Simulation summary

When the Ga_Si–C_i center in diamond cubic Si (net spin moment: 0 μB for charge +1, 1 μB for charge 0, metastable defect configuration for charge 0) is calculated with HISS + one-dimensional multiphonon theory with HSE06 coupling (remark: it has rearranged away from the named sites; one vibration describes it poorly; from an extrapolated curve; near or past the s-wave limit, so it only shows fast capture; such values missed their lab check badly, and real capture can be far faster), the direct multiphonon capture cross-section at 300 K (electron capture at charge +1) is 1.8e-13 cm². When Ti_Si in 4H-SiC (at a cubic (k) Si lattice site, total spin moment 0 μB in the 0 charge state and 1 μB in the -1 charge state) is calculated with r²SCAN + one-dimensional multiphonon theory with HSE06 coupling (remark: one charge would lose its carrier to a band; such values missed their lab check badly, and real capture can be far faster), the direct multiphonon capture cross-section at 300 K (electron capture at charge 0) is 7.7e-20 cm². We ran DD-r²SCAN + one-dimensional multiphonon theory with HSE06 coupling on Cu_Hf in monoclinic ZrHfO4 (space group Pc) (N↑ − N↓ equivalent to 3 μB at q = 0 and 2 μB at q = -1) (remark: the same atoms are lower as another defect; the spin is unsure; the host also self-traps holes; from an extrapolated curve; near or past the s-wave limit, so it only shows fast capture; such values missed their lab check badly, and real capture can be far faster) and found that its direct multiphonon capture cross-section at 300 K (hole capture at charge -1) is 9.2e-14 cm². When B on Ga's site next to a vacancy of Ga in wurtzite GaN (space group P63mc) (net spin 2 μB at charge -1 and 1 μB at charge -2) is calculated with HISS + one-dimensional multiphonon theory with HSE06 coupling (remark: from an extrapolated curve; other routes probably dominate; such values missed their lab check badly, and real capture can be far faster), the direct multiphonon capture cross-section at 300 K (hole capture at charge -2) is 3.2e-21 cm². When N_O in monoclinic HfO2 (space group P21/c) (3-fold Hf-coordinated O site, mean distance 2.08 Å, total magnetic moment 1 μB for q = 0 and 0 μB for q = -1, metastable configuration for q = -1) is calculated with r²SCAN + one-dimensional multiphonon theory with HSE06 coupling (remark: one charge is never the lowest (negative U); the host also self-traps holes; from an extrapolated curve; other routes probably dominate; near or past the s-wave limit, so it only shows fast capture; such values missed their lab check badly, and real capture can be far faster), the direct multiphonon capture cross-section at 300 K (hole capture at charge -1) is 1.6e-13 cm². When Sc_In in bixbyite In2O3 (space group Ia-3) (In site with 6 O ligands, mean bond length 2.19 Å, net spin moment 1 μB when the charge is +1 and 0 μB when it is 0) is calculated with HSE06 + one-dimensional multiphonon theory (remark: other routes probably dominate; such values missed their lab check badly, and real capture can be far faster), the direct multiphonon capture cross-section at 300 K (electron capture at charge +1) is 1.3e-19 cm², the direct multiphonon capture cross-section at 150 K (electron capture at charge +1) is 1.1e-20 cm², the direct multiphonon capture cross-section at 450 K (electron capture at charge +1) is 7.3e-19 cm², the direct multiphonon capture coefficient at 300 K (electron capture at charge +1) is 3.3e-12 cm³/s and the activation energy of the capture cross-section near 300 K (electron capture at charge +1) is 0.11 eV. When Cd_Al in wurtzite AlN (space group P63mc) (N↑ − N↓ equivalent to 2 μB at q = +1 and 1 μB at q = 0) is calculated with r²SCAN + one-dimensional multiphonon theory with HSE06 coupling (remark: other routes probably dominate; such values missed their lab check badly, and real capture can be far faster), the direct multiphonon capture cross-section at 300 K (hole capture at charge 0) is 4.6e-19 cm². We ran r²SCAN + one-dimensional multiphonon theory with HSE06 coupling on Os_Al in α-Al2O3 (N↑ − N↓ equivalent to 2 μB at q = +1 and 1 μB at q = 0) (remark: from an extrapolated curve; other routes probably dominate; such values missed their lab check badly, and real capture can be far faster) and found that its direct multiphonon capture cross-section at 300 K (hole capture at charge 0) is 1.8e-21 cm². We ran HISS + one-dimensional multiphonon theory with HSE06 coupling on the Si_N–v_N center in beta-Si3N4 (N sites with 3 Si ligands, mean bond length 1.74 Å, and 3 Si ligands, mean bond length 1.74 Å, net spin moment 1 μB when the charge is -1 and 0 μB when it is -2) (remark: one charge is never the lowest (negative U); depends on where the coupling is taken; such values missed their lab check badly, and real capture can be far faster) and found that its direct multiphonon capture cross-section at 300 K (electron capture at charge -1) is 1.1e-23 cm². We ran HSE06 + one-dimensional multiphonon theory on O on P's site next to Zn on Ga's site in zinc-blende GaP (space group F-43m) (net spin 0 μB at charge 0 and 1 μB at charge -1) (remark: one charge is never the lowest (negative U); one vibration describes it poorly; such values missed their lab check badly, and real capture can be far faster) and found that its direct multiphonon capture cross-section at 300 K (electron capture at charge 0) is 7.8e-15 cm², its direct multiphonon capture cross-section at 150 K (electron capture at charge 0) is 9.5e-15 cm², its direct multiphonon capture cross-section at 450 K (electron capture at charge 0) is 8e-15 cm², its direct multiphonon capture coefficient at 300 K (electron capture at charge 0) is 1.5e-07 cm³/s and its activation energy of the capture cross-section near 300 K (electron capture at charge 0) is 0.00 eV. We ran DD-r²SCAN + one-dimensional multiphonon theory with HSE06 coupling on interstitial Ag in α-quartz SiO2 (space group P3221) (net spin 1 μB at charge 0 and 0 μB at charge -1, in a metastable form at charge -1) (remark: one charge is never the lowest (negative U); near or past the s-wave limit, so it only shows fast capture; such values missed their lab check badly, and real capture can be far faster) and found that its direct multiphonon capture cross-section at 300 K (electron capture at charge 0) is 3.8e-16 cm². We ran DD-r²SCAN + one-dimensional multiphonon theory with HSE06 coupling on the Sb_Si–H_i center in zinc-blende SiGe (chemically ordered alloy, total spin moment of 0 μ_B in the +2 charge state and 1 μ_B in the +1 charge state, with the +1 state in a metastable geometry) (remark: one charge is never the lowest (negative U); the pair isn't bound at some charges; other routes probably dominate; such values missed their lab check badly, and real capture can be far faster) and found that its direct multiphonon capture cross-section at 300 K (hole capture at charge +1) is 2.9e-23 cm². When Rh_Zr in monoclinic ZrO2 (N↑ − N↓ equivalent to 1 μB at q = 0 and 0 μB at q = -1) is calculated with HSE06 + one-dimensional multiphonon theory (remark: the host also self-traps holes; from an extrapolated curve; other routes probably dominate; such values missed their lab check badly, and real capture can be far faster), the direct multiphonon capture cross-section at 300 K (hole capture at charge -1) is 6.4e-18 cm², the direct multiphonon capture cross-section at 150 K (hole capture at charge -1) is 6.6e-18 cm², the direct multiphonon capture cross-section at 450 K (hole capture at charge -1) is 1.1e-17 cm², the direct multiphonon capture coefficient at 300 K (hole capture at charge -1) is 4.1e-11 cm³/s and the activation energy of the capture cross-section near 300 K (hole capture at charge -1) is 0.02 eV. When the Li_Zn–v_In center in monoclinic ZnGaInO4 (space group P2/m) (ordered cation arrangement, at the In site with 6 O nearest neighbours, mean distance 2.19 Å, net magnetization 2 μB in charge state -2 and 1 μB in charge state -3) is calculated with HSE06 + one-dimensional multiphonon theory (remark: one charge is never the lowest (negative U); the pair isn't bound at some charges; from an extrapolated curve; such values missed their lab check badly, and real capture can be far faster), the direct multiphonon capture cross-section at 300 K (electron capture at charge -2) is 2.4e-19 cm², the direct multiphonon capture cross-section at 150 K (electron capture at charge -2) is 2.7e-20 cm², the direct multiphonon capture cross-section at 450 K (electron capture at charge -2) is 6.2e-19 cm², the direct multiphonon capture coefficient at 300 K (electron capture at charge -2) is 5.5e-12 cm³/s and the activation energy of the capture cross-section near 300 K (electron capture at charge -2) is 0.07 eV. When N_O in β-Ga2O3 (space group C2/m) (4-fold Ga-coordinated O site, mean distance 2.01 Å, total magnetic moment 1 μB for q = 0 and 0 μB for q = -1, metastable configuration for q = 0) is calculated with HSE06 + one-dimensional multiphonon theory (remark: the host also self-traps holes; from an extrapolated curve; near or past the s-wave limit, so it only shows fast capture; such values missed their lab check badly, and real capture can be far faster), the direct multiphonon capture cross-section at 300 K (hole capture at charge -1) is 7.4e-14 cm², the direct multiphonon capture cross-section at 150 K (hole capture at charge -1) is 1.1e-13 cm², the direct multiphonon capture cross-section at 450 K (hole capture at charge -1) is 6.7e-14 cm², the direct multiphonon capture coefficient at 300 K (hole capture at charge -1) is 4.5e-07 cm³/s and the activation energy of the capture cross-section near 300 K (hole capture at charge -1) is -0.01 eV.